{"formula": "CaHgTi2O6", "sg": "No. 146", "xc": "r2SCAN with the gap of HSE06, with independent particles", "film's extinction coefficient k at 633 nm": 0.00, "film's refractive index n at 633 nm": 2.44}
{"formula": "YAsO4", "sg": "P21/c", "xc": "HSE06", "theoretical band gap [eV]": 6.13}
{"formula": "CuZn2Au3Si2Te8", "sg": "P-4", "case": "temperature: 600, bands: hse06, carriers: holes, doping: 19", "xc": "r2SCAN's bands fitted to HSE06's (with spin-orbit coupling)", "band gap of the bands used, in HSE06 with spin-orbit coupling [eV]": 0.74}
{"formula": "CeTiN2", "sg": "No. 62", "xc": "r2SCAN", "energy above competing phases [meV/atom]": 35, "states at Fermi level [per eV per atom]": 0.72}
{"formula": "CaYCu2O4", "sg": "I4/mmm", "xc": "r2SCAN", "volume [Å³/atom]": 11.7}
{"formula": "Li4MgZn12Al12", "sg": "No. 217", "xc": "r2SCAN", "net magnetic moment [μB/atom]": 0.00}
{"formula": "Mg3VO4", "sg": "R-3m", "xc": "r2SCAN+U", "largest atomic moment [μB]": 2.17, "magnetisation [T]": 0.00, "lead of parallel spins over the best other order [meV per magnetic atom]": -280}
{"formula": "LiNbO3-type ZnTiO3", "xc": "r2SCAN", "formation energy [eV/atom]": -2.63, "measured": "ZnTiO3 (R-3): formation enthalpy -309.1 kcal/mol, or -2.681 eV/atom (298 K)"}
{"formula": "Bi2SnS4", "sg": "Pnma", "xc": "r2SCAN", "shear modulus [GPa]": 13, "Young's modulus [GPa]": 34}
{"formula": "Ti8CN7", "sg": "No. 225", "xc": "r2SCAN", "formation energy [eV/atom]": -1.84}
{"formula": "MgSc6SiO12", "sg": "No. 148", "xc": "r2SCAN", "bulk modulus [GPa]": 183}
{"formula": "Sc2HfC2", "sg": "No. 164", "xc": "r2SCAN+D4", "remark": "the magnetic order is undecided", "net magnetic moment [μB/atom]": 0.07}
{"formula": "Cs2CdGeTe4", "sg": "No. 29", "xc": "r2SCAN+rVV10", "volume [Å³/atom]": 39.8}
{"formula": "HgBeSe2", "sg": "No. 122", "case": "temperature: 300, mass of: Hg, mass: 63.5", "xc": "Boltzmann equation in r2SCAN, with Hg's mass set to 63.5", "share of the lattice thermal conductivity that is tunnelling between modes at 300 K by the Boltzmann equation in r2SCAN, with one element's mass changed [%]": 5.57, "share of the heat-carrying phonons' scattering that is by four-phonon collisions at 300 K by the Boltzmann equation in r2SCAN, with one element's mass changed [%]": 21.2, "free path beyond which half of the heat is carried at 300 K by the Boltzmann equation in r2SCAN, with one element's mass changed [nm]": 72.1, "lattice thermal conductivity along a at 300 K by the Boltzmann equation in r2SCAN, with one element's mass changed [W/(m K)]": 3.09, "lattice thermal conductivity along b at 300 K by the Boltzmann equation in r2SCAN, with one element's mass changed [W/(m K)]": 3.09, "lattice thermal conductivity along c at 300 K by the Boltzmann equation in r2SCAN, with one element's mass changed [W/(m K)]": 2.66}
{"formula": "Mg2Sn2AsP3", "sg": "No. 5", "xc": "Boltzmann equation in r2SCAN+rVV10", "share of the lattice thermal conductivity that is tunnelling between modes at 300 K by the Boltzmann equation in r2SCAN [%]": 0.51, "ratio of the best direction's lattice thermal conductivity to the worst's at 300 K by the Boltzmann equation in r2SCAN": 1.26, "lattice thermal conductivity in its worst direction at 300 K by the Boltzmann equation in r2SCAN [W/(m K)]": 12.76, "mean width of the phonons, as a share of their frequency, at 300 K by the Boltzmann equation in r2SCAN [%]": 0.81, "mean lattice thermal conductivity in r2SCAN with dispersion forces at 300 K [W/(m K)]": 14.2}
{"formula": "CsTi2SbO6 (001) surface", "sg": "No. 11", "xc": "r2SCAN", "surface energy [J/m2]": 0.04}
{"formula": "Ba8Mn4O13", "sg": "No. 5", "xc": "r2SCAN+U", "formation energy [eV/atom]": -2.58}
{"formula": "Co4Ge3Sb6Te3", "sg": "No. 148", "case": "temperature: 300, carriers: electrons, doping: 19", "xc": "r2SCAN", "longitudinal modulus, as AMSET was given it [GPa]": 175}
{"formula": "HfTa8Pt8AuGa9", "sg": "No. 157", "xc": "HSE06", "theoretical band gap [eV]": 1.65}
{"formula": "BaBi2Si3O9(TeO3)", "sg": "No. 198", "xc": "r2SCAN", "bulk modulus [GPa]": 72}
{"formula": "fergusonite LaNbO4 (010) surface", "xc": "r2SCAN", "ionization energy [eV]": 7.15}
{"formula": "Ca5Ti3Ta4N12", "sg": "No. 164", "xc": "r2SCAN", "net magnetic moment [μB/atom]": 0.00}
{"formula": "Be2Al2CSe3", "sg": "P-4m2", "xc": "r2SCAN", "density [g/cm³]": 3.98, "energy above competing phases [meV/atom]": 41, "cohesive energy [eV/atom]": 4.46}
{"formula": "Th4OsCSb2", "sg": "No. 164", "xc": "r2SCAN with the coupling to phonons", "Sommerfeld coefficient γ in r2SCAN [mJ/(mol K²)]": 14.00}